{"compound": "•N≡Si2Ga dangling bond with the N replaced by O, near the interface of Si3N4 on polar-face Al0.25Ga0.75N", "system": "a-Si3N4, 1.1 Å from interface 1 on metal-polar Al0.25Ga0.75N(0001)", "method": "r2SCAN meta-GGA", "remark": "one site in one model; not checked against measurements", "E_pass with O2 and N2 molecules, EF at midgap of Al0.25Ga0.75N, negative means exothermic [eV]": -3.78}